Computed values

We ran PET-OMAD-S (machine-learned potential) on Ti4C3Bi [R-3m] and found that its B0 is 165 GPa.
We ran r2SCAN on LaCo2B2 [I4/mmm] (+3% uniaxial strain parallel to [001]) and found that its cell length a is 3.561 Å, its lattice parameter c is 10.56 Å, its density is 6.901 g/cc, its average nearest-neighbor distance ⟨dNN⟩ is 2.196 Å, its shortest B nearest-neighbour distance is 1.972 Å and its maximum first-shell bond length around boron is 1.972 Å. Experiment gives unstrained LaCo2B2 (I4/mmm) a = 3.616 Å (298 K).